Simulation summary

With DFT (r2SCAN), we obtain for O vacancy with added F near the amorphous SiO₂/amorphous InGaZnO₄ interface (model 2) (6.6 Å into the a-InGaZnO₄ from interface 1) (remark: one site in one model; a nearby site is lower; a lower state of another sort isn't counted; a lower structure may be missing; not checked against measurements) a binding energy Eb referenced to an isolated F atom, positive for a bound state, for the Fermi level at the valence band maximum of amorphous InGaZnO₄ of 4.84 eV and an energy released on binding a free F atom, with the Fermi level at mid-gap of amorphous InGaZnO₄ of 5.59 eV.